Formula & Symmetry & expt. & Method & Remark & Result \\
\hline
Nb3MoN5 & Cm & - & r²SCAN & - & calculated E_gap 0.0 eV \\
CrB-type CoY & - & CoY (amorphous): saturation moment per atom = 0.3 μB (film, 4.2 K) & r²SCAN+rVV10 & - & largest atom-resolved magnetic moment 1.47 μ_B; saturation magnetisation μ_0M_s 0.00 T; Fermi-level spin polarization magnitude 0.00 %; energy change from FM to the most stable non-FM ordering -64 meV per magnetic atom \\
L12 Pt3Ti(111) surface & Pm-3m, No. 221 & - & r²SCAN & on (111), with the saddle 0.58 eV below the gas & H2S dissociation barrier starting from the gas-phase molecule at the r2SCAN level 0.00 eV \\
Be2Mo & Fd-3m, No. 227 & - & r²SCAN & - & frequency of the most intense Raman mode above 50 cm⁻¹ 211 cm^-1; highest zone-centre vibrational wavenumber excluding the longitudinal-optical (LO) shift 717 cm^-1 \\
O6Te2Zn & Pbcn, No. 60 & - & HSE & - & net magnetic moment μ 0.0 μB per atom \\
ordered Sr0.5Ca0.5I2(110) surface & P2/c, No. 13 & - & r²SCAN+rVV10 & - & ionisation energy 6.7 eV \\
Cd3Cl2Te2 & P42/nmc, No. 137 & - & r²SCAN+rVV10 & - & mass density 5.22 g/cm3; energy above the convex hull of competing phases 35 meV per atom; cohesive energy 2.51 eV atom⁻¹ \\
Al2O6W(21-31) surface & P-31m, No. 162 & - & r²SCAN & - & γ_surf 1.6 J/m^2 \\